Calculations on 6-atom Ir nucleus on Ir(111) (homoepitaxy) (lowest form found, unreacted with the surface) with RPBE (remark: the same calculation in r2SCAN+rVV10 missed its lab check; a larger cell may hold a lower, longer shape) yield a binding energy relative to separate adsorbed clusters of 4 and 2 atoms (positive if bound) of 2.20 eV.
With rev-vdW-DF2, we obtain for Mn_6 on single-layer WS₂ (lowest form found, unreacted with the surface) (remark: the same calculation in r2SCAN+rVV10 missed its lab check; rests on an intact structure that is metastable against reacting with the surface) a binding energy relative to separate adsorbed clusters of 4 and 2 atoms (positive if bound) of 3.05 eV.
With r2SCAN+rVV10, we obtain for Ir_6 on single-layer WSe₂ (lowest form found, unreacted with the surface) (remark: this method missed its lab check; rests on an intact structure that is metastable against reacting with the surface) a binding energy relative to separate adsorbed clusters of 4 and 2 atoms (positive if bound) of 4.99 eV.
With RPBE, we obtain for an adsorbed ruthenium cluster of 6 atoms on clean RuO₂(110) (lowest form found, unreacted with the surface) (remark: the same calculation in r2SCAN+rVV10 missed its lab check; rests on an intact structure that is metastable against reacting with the surface; the slab's magnetism may be an artefact) a binding energy relative to separate adsorbed clusters of 4 and 2 atoms (positive if bound) of 2.99 eV and a binding energy relative to separate adsorbed clusters of 3 and 3 atoms (positive if bound) of 3.50 eV.
With r2SCAN+rVV10, we obtain for Ir_6 supported on β-Si₃N₄ (101̄0) with 4.5 NH₂ per nm² and 4.5 NH per nm² (lowest form found, unreacted with the surface) (remark: this method missed its lab check; may include a change of the surface itself; an atom lies within the surface; rests on an intact structure that is metastable against reacting with the surface) a binding energy relative to separate adsorbed clusters of 4 and 2 atoms (positive if bound) of 3.94 eV and a binding energy relative to separate adsorbed clusters of 3 and 3 atoms (positive if bound) of 3.78 eV.
With RPBE, we obtain for a 6-atom Pt cluster on bare cubic TaN(100), distorted (lowest form found, unreacted with the surface) (remark: the same calculation in r2SCAN+rVV10 missed its lab check; rests on an intact structure that is metastable against reacting with the surface; a soft, vacancy-free slab, unlike the real crystal) a binding energy relative to separate adsorbed clusters of 4 and 2 atoms (positive if bound) of 1.82 eV.
With RPBE, we obtain for cluster of 6 Ni atoms on Cu(100) (lowest form found, unreacted with the surface) (remark: the same calculation in r2SCAN+rVV10 missed its lab check; a larger cell may hold a lower, longer shape) a binding energy relative to separate adsorbed clusters of 4 and 2 atoms (positive if bound) of 0.85 eV.
Calculations on Ru_6 on single-layer MoSe₂ (lowest form found, unreacted with the surface) with PBEsol (remark: the same calculation in r2SCAN+rVV10 missed its lab check; rests on an intact structure that is metastable against reacting with the surface; its magnetic state differs between methods) yield a binding energy relative to separate adsorbed clusters of 4 and 2 atoms (positive if bound) of 3.64 eV.
With HSE06+D3(BJ)//r2SCAN+rVV10, we obtain for a cluster of 6 Pd atoms on Si(111) with each top Si atom bonded to one CH₃ (lowest form found, unreacted with the surface) (remark: the same calculation in r2SCAN+rVV10 missed its lab check; may include a change of the surface itself; an atom lies within the surface; a much lower form may have been missed; rests on an intact structure that is metastable against reacting with the surface) a binding energy relative to separate adsorbed clusters of 4 and 2 atoms (positive if bound) of 2.13 eV.
With rev-vdW-DF2, we obtain for Ru_6 on single-layer MoS₂ (lowest form found, unreacted with the surface) (remark: the same calculation in r2SCAN+rVV10 missed its lab check; rests on an intact structure that is metastable against reacting with the surface; its magnetic state differs between methods) a binding energy relative to separate adsorbed clusters of 4 and 2 atoms (positive if bound) of 2.35 eV.
With HSE06+D3(BJ)//r2SCAN+rVV10, we obtain for 6-atom Rh cluster on α-SiO₂(101) (cristobalite) with a surface F density of 4.9 nm⁻² (lowest form found, unreacted with the surface) (remark: the same calculation in r2SCAN+rVV10 missed its lab check; rests on an intact structure that is metastable against reacting with the surface) a binding energy relative to separate adsorbed clusters of 4 and 2 atoms (positive if bound) of 4.48 eV.
Calculations on the Ru_n cluster (n = 6) adsorbed on a 1T-phase SnS₂ monolayer (lowest form found, unreacted with the surface) with r2SCAN+rVV10 (remark: this method missed its lab check; a much lower form may have been missed; a larger cell may hold a lower, longer shape; rests on an intact structure that is metastable against reacting with the surface) yield a binding energy relative to separate adsorbed clusters of 4 and 2 atoms (positive if bound) of 0.53 eV and a binding energy relative to separate adsorbed clusters of 3 and 3 atoms (positive if bound) of 2.86 eV.